Neutral interstitial N in Ni₂Zn₃Si in Fd3̄m, No. 227 (24-atom simulation cell, with respect to the elemental phases) was studied in PBE, where its formation energy E_f equals 2.2 eV.
Within PBEsol, a neutral O vacancy (next to 1 Hf, 1 Ti and 1 Zr) in HfTiZr2O8 in C222 (36-atom cell, from the pure elements) is found to have a formation energy E_f of 6.0 eV.
Within PET-OMAD-S (machine-learned potential), neutral Se on the S site in ordered HfS₀.₅SeTe₀.₅ in Pm, No. 6 (24-atom simulation cell, with respect to the elemental phases) (remark: doubtful: it includes the strain energy of another functional's geometry) is found to have a formation energy E_f of 0.4 eV.
Within PBE, a neutral vacant Ta site in ZrTaB₂ in R3̄m, No. 166 (28-atom simulation cell, with respect to the elemental phases) is found to have a formation energy E_f of 7.3 eV.
Within LDA, neutral Sn on the Si site in SnSi₂Ge₃ in I4̄m2, No. 119 (in-plane strain: +1% biaxial, plane: (001), cell size: 54 atoms, μi = μi(pure element)) is found to have a formation energy E_f of 0.0 eV.
Within MACE-MPA-0 (machine-learned potential), a neutral As-on-Sb antisite (site 3 of 3) in Al7As4Sb3 in R3m (42-atom cell, from the pure elements) is found to have a formation energy E_f of -0.7 eV.
Within MACE-MPA-0+D3(BJ) (machine-learned potential), a neutral Co vacancy (next to 6 Co, 1 Ge and 6 Si) in Co4GeSi3 in R3 (32-atom cell, from the pure elements) is found to have a formation energy E_f of 1.9 eV.
Within PBEsol+D3(BJ), a neutral vacant Sr site in SrSiO₃ in Pm3̄m, No. 221 (40-atom simulation cell, with respect to the elemental phases) (remark: doubtful: it includes the strain energy of another functional's geometry) is found to have a formation energy E_f of 9.2 eV.
A neutral vacant Mo site (site 1 of 3) in ordered W₀.₂₅Mo₀.₇₅Te₂ in Pmm2, No. 25 (24-atom simulation cell, with respect to the elemental phases) was studied in rev-vdW-DF2, where its formation energy E_f equals 2.9 eV.
A neutral vacant Ni site in PtPd₃Ni₂Si₃ in Amm2, No. 38 (36-atom simulation cell, with respect to the elemental phases) was studied in r2SCAN (remark: doubtful: it includes the strain energy of another functional's geometry), where its formation energy E_f equals 1.2 eV.
Within MACE-MPA-0+D3(BJ) (machine-learned potential), neutral S on the Se site (site 3 of 3) in ordered InSe₀.₇₅S₀.₂₅ in P3m1, No. 156 (32-atom simulation cell, with respect to the elemental phases) is found to have a formation energy E_f of -0.2 eV.
Within PET-MAD-S 1.6 (machine-learned potential), neutral Cu on the Mo site (next to 12 Al) in Mo₂CuAl₅ in P4/mmm, No. 123 (32-atom simulation cell, with respect to the elemental phases) is found to have a formation energy E_f of 1.4 eV.
A neutral vacant As site (3-fold site) in GaB₂As₃ in Cm, No. 8 (30-atom simulation cell, with respect to the elemental phases) was studied in PET-MAD-S 1.6 (machine-learned potential), where its formation energy E_f equals 2.9 eV.
Within rVV10, a neutral vacant O site in α-cristobalite SiO₂ (supercell of 24 atoms, under silicon-rich conditions) (remark: doubtful: it includes the strain energy of another functional's geometry) is found to have a formation energy E_f of 0.9 eV.
Neutral Si on the P site in pyrite-type SiP₂ (supercell of 24 atoms, under phosphorus-rich conditions) was studied in PET-OMat-S (machine-learned potential), where its formation energy E_f equals 1.3 eV.
Within PBE+D4, a neutral vacant Se site (next to 1 Cd and 3 Hg) in ordered Cd₀.₆Hg₀.₄Se₀.₄Te₀.₆ in Cm, No. 8 (30-atom simulation cell, with respect to the elemental phases) is found to have a formation energy E_f of 1.4 eV.